| Formula | Symmetry | Method | Elastic stiffness constant C33 [GPa] | Elastic stiffness constant C44 [GPa] | Direction-averaged Drude plasma frequency [eV] | in-plane Drude plasma frequency [eV] | Bare c-axis plasma frequency ωp,c [eV] | Mean ρ0 × λ over crystal directions [10⁻¹⁶ Ω m²] |
|---|---|---|---|---|---|---|---|---|
| NiZnGe (nickel zinc germanide) | P4/nmm, no. 129 | PBEsol | 242.3 | 33.37 | 6.090 | 6.054 | 6.162 | 8.634 |